With HSE06-D3(BJ)//r2SCAN+rVV10, we obtain for the ligand transfer F* + SiHCl(CH3)2 → Cl* + SiHF(CH3)2, which hands Cl to a top Si atom (originally bonded to 3 N and 1 F) on β-Si3N4(0001) with 6.0 F and 6.0 NH per nm² (1.50 nm² cell) (remark: not checked against measurements) an adsorption energy before reaction (negative if bound) of -0.60 eV, an energy of the separated products relative to the separated reactants of 0.18 eV, a reaction energy before product desorption, relative to the separated reactants of -0.31 eV and a desorption energy of the product molecule of 0.50 eV. Calculations on Al(C₂H₅)F(ads) → Al(C₂H₅)(ads) + F(ads) on Al-terminated NiAl(100) with harmonic transition-state theory on r2SCAN+rVV10//rev-vdW-DF2 (remark: the same calculation in rev-vdW-DF2 missed its lab check on barriers) yield a log10 of the forward rate coefficient in s⁻¹ at 200 °C of 7.6, a log10 of the forward rate coefficient in s⁻¹ at 300 °C of 8.5, a log10 of the forward rate coefficient in s⁻¹ at 400 °C of 9.2 and a log10 of the reverse rate coefficient in s⁻¹ per surface site at 300 °C, for unit coverages of the reacting species of 5.1. With DFT-HSE06, we obtain for Fe_Ge in rutile germania (charge -1, spin 5/2, about D2h symmetry, nucleus: Ge with 6 O at 1.85 to 1.93 Å, 3.42 Å from the atom with the most spin, mean of 4 alike) a nuclear quadrupole coupling constant CQ of ⁷³Ge of 11.7 MHz, a nuclear quadrupole coupling asymmetry η of 0.43, an atomic spin population (Voronoi partitioning) of 0.003 electrons, a s-projected spin magnetization within the atom's PAW sphere of 0.001 electrons, a p contribution to the site's PAW-sphere spin magnetisation of 0.001 electrons and a d-orbital spin population in the atom's PAW sphere of 0.001 electrons. With r2SCAN on a learned potential's geometries, we obtain for a single H atom inserted into amorphous Ru₈₀P₂₀ (mean of the model structures) (remark: a learned potential made the glass; too high, as those sites weren't relaxed in DFT) a median energy of its other sites above the most stable of 0.53 eV. With ωB97M-V//ωB97X-D3(BJ), we obtain for the gas-phase abstraction Si(CH3)3(N(CH3)2) + F → Si(CH2)(CH3)2(N(CH3)2) + HF a 298 K reaction enthalpy of -136.9 kJ mol⁻¹, a reaction free energy ΔG at 100 °C and 1 bar of -145.3 kJ mol⁻¹, a reaction free energy ΔG at 200 °C and 1 bar of -147.5 kJ mol⁻¹, a reaction free energy ΔG at 300 °C and 1 bar of -149.7 kJ mol⁻¹ and a reaction free energy ΔG at 400 °C and 1 bar of -152.0 kJ mol⁻¹. Calculations on cubic zinc sulphide (ZnS) (#216) (shear plane (111), shear direction [112̄], remaining stresses zero) with DFT-r2SCAN (remark: on a coarse k-mesh that may miss the band edges) yield a bandgap at the r2SCAN peak stress of 1.20 eV. Calculations on the reaction Hf-N + HCl → Hf-Cl + H-N of one molecule with one Hf-N bond in Hf₂Si₂O₅N₂ glass (at one 2.12 Å bond picked for a low transition state, with the attacked Hf bonded to 3 O and 2 N, and the leaving N to 1 Si and 2 Hf at angles of 99° and 135° to the bond, before the molecule comes) with r2SCAN+rVV10 (remark: a learned potential made the glass) yield a Bader atomic charge Q of the attacked hafnium centre of 2.54 e and a QTAIM charge of the leaving N atom of -1.91 e. Calculations on the SiH₃Cl* → SiH₃* + Cl* step on Si-terminated Mo₃Si(110) at a PF₃ precoverage of 3.7 nm⁻² (1.35 nm² of surface per periodic cell) with harmonic transition-state theory on RPBE//rev-vdW-DF2 (remark: the layer rearranges into a higher form than its reference, and a lower one may exist; the reactant is unbound in this method, so this means little) yield a log10 of the forward rate coefficient in s⁻¹ at 200 °C of 7.0, a log10 of the forward rate coefficient in s⁻¹ at 300 °C of 8.0 and a log10 of the forward rate coefficient in s⁻¹ at 400 °C of 8.7. With DFT-PBEsol, we obtain for wurtzite AlN with Zr on 6.25% of the cation sites and compensating vacancies on 2.08% of the cation sites ((0001) film at +3% biaxial strain, one quasi-random Al44Zr3N48 cell, uniform polarization reversal through the layered hexagonal structure) (remark: the same calculation in r2SCAN+rVV10 missed its lab check; real films switch at far lower fields) an intrinsic coercive field for forward switching, from the steepest slope of the energy path of 13.9 MV/cm and an Ec,int from the path's maximum slope, backward direction of 14.0 MV/cm. Calculations on an O atom (bonded to 4 In; 3.98 Å from the defect) at an O vacancy (charge +2; the missing O was bonded to 3 In and 1 Zn; nearest metals Zn at 2.0 Å, In at 2.4 Å, In at 2.5 Å, In at 2.6 Å and In at 3.3 Å) in indium zinc oxide (amorphous, 2 In per 1 Zn) with LAK on r2SCAN geometries (remark: such values missed their lab check; a learned potential made the glass) yield a C_Q (e²qQ/h) of ¹⁷O of -1.70 MHz. Calculations on a Ga atom (bonded to 4 O; 2.89 Å from the defect) at interstitial H (charge +1; as a hydroxyl; nearest metals Zn at 2.4 Å, Zn at 2.4 Å, Zn at 2.7 Å, In at 2.8 Å and Ga at 2.9 Å) in a-InGaZnO₄ (low density, 5.24 g/cc) with LAK on r2SCAN geometries (remark: such values missed their lab check; a learned potential made the glass; includes a lasting rearrangement of the glass) yield a nuclear quadrupole coupling constant C_Q of ⁷¹Ga of 17.5 MHz. With harmonic transition-state theory on optB88-vdW//rev-vdW-DF2, we obtain for the reaction Ta(CO)3* → Ta(CO)2* + CO* on N-terminated ε-TaN(10-11) (remark: the same calculation in rev-vdW-DF2 missed its lab check on barriers) a log10 of the forward rate coefficient in s⁻¹ at 200 °C of 8.7, a log10 of the forward rate coefficient in s⁻¹ at 300 °C of 9.3, a log10 of the forward rate coefficient in s⁻¹ at 400 °C of 9.7 and a log10 of the reverse rate coefficient in s⁻¹ per surface site at 300 °C, for unit coverages of the reacting species of 10.0. Calculations on Ni_C in hexagonal molybdenum monocarbide (MoC) (#187) with DFT-r2SCAN (remark: not checked against measurements) yield a dissolution energy of Ni with bulk Ni and diamond as reference states of 4.82 eV. With r2SCAN+rVV10//rev-vdW-DF2, we obtain for RuCl2(CO)3 adsorbed on Ru(0001) precovered with 15.7 Zn per nm² (1.02 nm² cell) (remark: the same calculation in rev-vdW-DF2 missed its lab check on clean surfaces; it may split as it lands) an adsorption energy E_ads (negative = bound) of -2.67 eV. With optB88-vdW//rev-vdW-DF2, we obtain for the reaction CH2C(O)O* → CHC(O)O* + H* on Ir(100) (remark: not checked against measurements) a ΔE_rxn (species adsorbed separately) of -0.17 eV. With DFT-r2SCAN, we obtain for an In atom (bonded to 6 O; 3.80 Å from the defect) at an O vacancy with one H 3.3 Å away (charge -1; as H on metal; the missing O was bonded to 2 In and 2 Zn; the metals nearest to the vacant site are In at 1.6 Å, Zn at 1.8 Å, Zn at 2.0 Å, Zn at 2.3 Å and Zn at 3.6 Å) in a-In–Ga–Zn–O with cation ratio In:Ga:Zn = 5:1:6 (remark: not checked against measurements; a learned potential made the glass; it may ionize in a larger cell; metals trap two of the electrons, and in HSE06 such forms are almost never as stable as charge +1; without the cell's charged background, about 0.2 eV higher per unit of positive charge; with the core hole its sign may differ) an initial-state In 1s core-level shift (CLS) from the mean In binding energy in the defect-free film of -0.08 eV and an initial-state In 1s core-level shift (CLS) from the same atom's binding energy in the pristine structure of -0.01 eV. With DFT-r2SCAN, we obtain for a nearest-neighbor S_As–V_Ga pair in gallium arsenide (GaAs) (most stable geometry for each charge state) an Ω_rel for q = -2 with EF at the valence-band maximum of -16.9 Å^3, a relaxation volume (charge state -2, electron reservoir at the CBM) of -52.3 Å^3, a formation energy shift per percent of tensile biaxial (001) strain, q = -2, at EF = EV of 87 meV/%, a rate of change of the formation energy with uniaxial-stress tensile strain along [110], q = -2, Fermi energy at the valence band edge, lowest value over orientations of 36 meV/% and an upper limit over orientations of the formation energy vs. tensile strain slope, uniaxial stress along [110], charge -2, Fermi energy at the valence band edge of 50 meV/%. Calculations on GaN in the flat-layer P6_3/mmc-type hexagonal structure (planarity imposed), with Mg on 8.33% and Si on 8.33% of cation sites (in-plane lattice fixed to that of wurtzite (0001) at -2% biaxial strain, one Ga₄₀Mg₄Si₄N₄₈ special quasirandom structure) with r2SCAN+rVV10 (remark: not checked against measurements) yield a cell length a of 3.106 Å and a c-axis lattice constant of 5.249 Å. With DFT-HSE06, we obtain for Rh_Hf in ordered Hf₀.₅Zr₀.₅O₂ (#7) (polar orthorhombic phase, Hf and Zr in alternate (001) planes, charge 0, spin 1/2, about C1 symmetry, nucleus: Hf with 7 O at 2.02 to 2.35 Å, 3.44 Å from the atom with the most spin) (remark: hardly checked against measurements for such a metal; the isotropic part lacks core polarization) a ¹⁷⁷Hf principal hyperfine coupling constant (smallest in magnitude) of 1.83 MHz, a ¹⁷⁷Hf HFC principal value Aii (second largest in magnitude) of 2.10 MHz and a ¹⁷⁷Hf HFC principal value Aii (greatest in magnitude) of 3.52 MHz. Calculations on interstitial O in amorphous In-Zn-O with an In/Zn atomic ratio of 5/1 with HSE06 (relaxed in HSE06) (remark: a learned potential made the glass; not checked against measurements; it may sooner change its charge at most sites; a lower hop is often missed) yield a standard deviation over sites of the lowest single-hop barrier (charge -2, the spare oxide ion moves on) of 0.33 eV and a standard deviation over sites of the lowest single-hop barrier (charge 0, the O-O bond passes to another pair of O) of 0.20 eV. Calculations on the [WO₃(C₆H₄NO₂)(OH)]²⁻ anion in water (distorted octahedral, singlet, ligand bound by 1 carboxyl O and 1 ring N; ligand, in any protonation state: picolinate) with ωB97M-V/SMD//B3LYP-D4 with no outer waters yield an E(HOMO) of -9.412 eV, a LUMO level (possibly a diffuse orbital) of 0.376 eV, a ΔE_solv (continuum model) of -902.0 kJ mol⁻¹ and an electric dipole moment with respect to the center of mass of 16.78 D. With r2SCAN with HSE06 band edges, we obtain for Re on Zr's site in ZrSiO4 (I41/amd) a q_max (stable charge states) of 3 e. Calculations on a surface Al atom (bonded to 3 N, and to N of the adsorbate; 0.1 Å above the adsorbate-free surface's top heavy atom; one of 3 alike) beside reacted ZrCp(NMe2)3 (split into C9H17N2Zr (on Al and N) and C2H6N (on Al)) on clean AlN(101̄0) (0.59 nm⁻² coverage) with r2SCAN+rVV10 (remark: other products may be lower) yield a smallest bonded Al–N distance of 1.79 Å, a largest bond length d(Al–N) of 1.92 Å and a bond length between surface Al and adsorbate N of 1.99 Å. Calculations on Si–H bond cleavage in the silicon cluster model Si(SiH₃)₃-H by HF₂⁻ in aqueous solution (1 M etchant, no further explicit water, associative path) with r2SCAN-D4/SMD//B3LYP-D4 (remark: this method missed its lab check; with so few waters the barrier may be far off) yield a free energy of activation ΔG_act (25 °C, max. rise from reactants or any prior minimum) of 77.3 kJ mol⁻¹ and a lg(k/s⁻¹) per bond from Eyring theory at 25 °C and c(etchant) = 1 mol/L of -0.8. Calculations on the reaction Sn* + 4 F* + 3 CH4(g) → Sn vacancy + SnF(CH3)3(g) + 3 HF(g) at a top Sn atom (originally bonded to 5 O and 1 F) on fluorinated (110)-oriented rutile SnO₂ with a surface fluorine concentration of 9.3 atoms nm⁻² (simulation cell with a 1.29 nm² cross-section parallel to the surface) with rev-vdW-DF2//r2SCAN+rVV10 (remark: r2SCAN+rVV10 missed its lab check on which materials etch; sensitive to the slab's thickness) yield an overall reaction energy per atom removed of 6.60 eV. With harmonic transition-state theory on r2SCAN+rVV10//rev-vdW-DF2, we obtain for Pt(CH₂CCH₂)(a) → Pt(a) + CH₂CCH₂(a) on the (111) face of platinum (remark: the same calculation in rev-vdW-DF2 missed its lab check on barriers; the saddle has no imaginary mode on a rigid slab) a log10 of the forward rate coefficient in s⁻¹ at 200 °C of 6.1, a log10 of the forward rate coefficient in s⁻¹ at 300 °C of 7.3, a log10 of the forward rate coefficient in s⁻¹ at 400 °C of 8.1 and a log10 of the reverse rate coefficient in s⁻¹ per surface site at 300 °C, for unit coverages of the reacting species of 8.6. With DFT-r2SCAN, we obtain for Mo substituting for Ni at the coincidence interface of NiAl(110) with O-terminated α-quartz SiO2(0001) (substituting on the most open Ni site, one solute atom per 1.74 nm², matched at 15:8 surface cells, rotated by 30°, SiO2 strained by 2.9% and 0.8%) (remark: not checked against measurements; an idealized interface, with no sites tried inside the SiO2; the partner has distorted) an energy of the segregated solute minus that of the solute on a substitutional site in bulk NiAl of 0.19 eV. With DFT-r2SCAN, we obtain for Ba on Zr's site in monoclinic ZrO2 (P21/c) (net spin 0 μB at charge 0 and 1 μB at charge -1) (remark: one charge is never the lowest (negative U)) a mass-weighted structural difference ΔQ = (Σ mi ΔR_i²)^½ between charge states 0 and -1 of 4.70 amu^½ Å and a ΔR_max between charge states 0 and -1 of 0.52 Å. With ωB97X-D3(BJ), we obtain for the pre-reactive complex for gas-phase ligand exchange between Sc(C₂H₅)Cl₂ and Zn(C₂H₅)₂ to form Sc(C₂H₅)₂Cl and Zn(C₂H₅)Cl (spin-zero state) a Mayer bond order of the extra scandium–hydrogen bond connecting the two reactant fragments of 0.12, a r(C–Zn) for the extra bond linking the two reactants of 2.21 Å, a Mayer bond order of the extra carbon–zinc bond connecting the two reactant fragments of 0.46 and a sum of Hirshfeld charges on the atoms of the first reactant of -0.15 e. With DFT-r2SCAN, we obtain for diffusion of the pair of substitutional Si and a vacancy on Ni sites along the coincidence interface of NiAl(110) with Si-terminated 3C-SiC(111) (matched at 10:14 surface cells, rotated by 10.9°, SiC strained by 1.4% and -0.6%) (remark: this method missed its lab check; an idealized interface; the defect's lowest form includes an antisite, and might come apart) an E_segr vs the same defect in bulk NiAl (<0 = bound) of -1.14 eV. With r2SCAN with a full core hole, we obtain for an O atom (neighbours Ga at 1.83 Å (which has 4 O), Ga at 1.87 Å (5 O), Zn at 2.07 Å (5 O)) in gallium zinc oxide (amorphous, 5 Ga per 1 Zn) (pristine, quenched model 2, 1 eV broadening, energies calibrated against the measured ZnO peak) (remark: such values missed their lab check; a learned potential made the glass) an O K-edge onset energy (σ = 0.25 Mb) of 532.73 eV, a spectral centroid Ec of the oxygen K-edge absorption in the range 528 to 548 eV of 538.58 eV, a location of the 1st of 2 maxima in the O K-edge absorption cross-section of 535.0 eV and an E_peak (O K-edge XAS, 2nd of 2 peaks) of 537.5 eV. With DFT-PBEsol, we obtain for random substitution of copper by gallium in cubic copper (Cu) (#225) (N_defects/N_sites = 2.9/100) a typical spacing from one gallium atom to the closest other gallium atom of 3.96 Å, a typical dNN(Ga→Cu) of 2.52 Å and a typical spacing from one copper atom to the closest other copper atom of 2.51 Å.